{"formula": "pristine TiN(100)", "case": "reaction Mo(cht)(CO)3 → Mo(cht)(CO)2* + CO* (Mo(cht)(CO)3 = tricarbonyl(cycloheptatriene)molybdenum), surface cell area 1.16 nm²", "xc": "optB88-vdW//r2SCAN+rVV10", "remark": "r2SCAN+rVV10 missed its lab check on barriers; the adsorbed molecule has a nearly broken bond", "surface reaction barrier starting from the adsorbed state [eV]": 1.25}
{"formula": "Cl-terminated Ge(100)-(2×1), one Cl per dimer atom", "case": "etch step (*Ge)GeCl3 → *GeCl + GeCl2(g) (GeCl2 leaving; once the site has reacted with 2 HCl), 1.28 nm² supercell", "xc": "HSE06-D3(BJ)//r2SCAN+rVV10 with a CCSD(T) cluster correction", "remark": "r2SCAN+rVV10 missed its lab check on barriers; includes the strain of a crowded layer", "E_act [eV]": 1.16, "reverse activation barrier relative to the adsorbed products [eV]": 1.01}
{"formula": "bare C54-TiSi2(001)", "case": "reaction EtOH → C2H5O* + H* (by C-H scission, with further changes of bonds; EtOH = ethanol), 1.57 nm² cell", "xc": "RPBE//r2SCAN+rVV10", "remark": "r2SCAN+rVV10 missed its lab check on barriers; the slab has a lower form", "surface reaction barrier starting from the adsorbed state [eV]": 1.48, "ETS relative to the separated reactants [eV]": 0.98}
{"formula": "amorphous HfSiO4", "case": "reaction Hf-O + NH3 → Hf-NH2 + H-O of one molecule with one Hf-O bond, at one 1.93 Å bond picked for a low transition state, with the attacked Hf bonded to 6 O, and the leaving O to 2 Hf at an angle of 144° to the bond", "xc": "r2SCAN+rVV10", "remark": "barely checked against measurements; a learned potential made the glass; other bonds change too; probably about 0.2 eV too low, to judge by coupled cluster on molecules; the search is unsure in glasses with a metal; includes the molecule's move from another atom, where it may react more easily; the attacked bond doesn't fully break", "barrier to reaction from the molecule's energetically most favourable state beside the bond [eV]": 0.43}
{"formula": "otherwise H-covered Si(110)", "case": "reaction NH3(g) → NH2* + H* (dissociative adsorption) at two bonded surface atoms (bare Si and bare Si), 1.25 nm² cell", "xc": "HSE06-D3(BJ)//r2SCAN+rVV10", "remark": "r2SCAN+rVV10 missed its lab check on barriers", "barrier height referenced to the adsorbed state [eV]": 1.16, "ETS relative to separated reactants [eV]": -0.43, "reverse activation energy [eV]": 1.98}
{"formula": "monoclinic ZrO2(-111) with 4.5 bridging OH nm⁻²", "case": "etch step *Zr + *OH + HF(g) + NH3(g) → *Zr-F + H2O(g) + NH3(g) (HF turning OH into H2O, with NH3 as the proton's relay), 1.33 nm² supercell", "xc": "r2SCAN+rVV10", "remark": "not checked against measurements; no saddle was found; the barrier from the intact adsorbed state is unknown", "activation barrier relative to the initial state [eV]": 0.00, "largest cumulative energy rise from any state to a later one on the reaction and desorption pathway [eV]": 1.88}
{"formula": "amorphous HfO2 with 6.7 F per nm²", "case": "ligand transfer F* + SiCl2(CH3)2 → Cl* + SiFCl(CH3)2, which hands Cl to a top Hf atom (originally bonded to 5 F and 1 O), 1.19 nm² cell", "xc": "r2SCAN+rVV10", "remark": "this method missed its lab check on barriers; a higher saddle may lie on the way; one patch of a glass that a learned potential made; the barrier may be largely the molecule's release from another site; the surface is metastable, as it has a lower form", "E(TS) − E(adsorbed state) [eV]": 1.09, "transition state energy with respect to the separated reactants [eV]": 0.11, "reverse activation barrier relative to the adsorbed products [eV]": 0.93, "largest cumulative energy rise from any state to a later one on the reaction and desorption pathway [eV]": 1.09}
{"formula": "amorphous Al2O3 with 7.2 OH/nm²", "case": "reaction C3H9OSi* + H* → C3H10OSi at a full inhibitor layer of (diethylamino)trimethylsilane (bound by SiMe3(NEt2) + H* → SiC3H9* + C4H11N; 2.7 per nm²), surface cell area 1.11 nm²", "xc": "rev-vdW-DF2//r2SCAN+rVV10", "remark": "r2SCAN+rVV10 missed its lab check on layers' densities and losses; one patch of a glass that a learned potential made; the slab has a lower form", "ΔE‡ [eV]": 0.38, "energy change of reaction, with the products still adsorbed [eV]": 0.23, "ΔE_rxn to the separated products [eV]": 1.17, "desorption energy of the gaseous by-product [eV]": 0.94}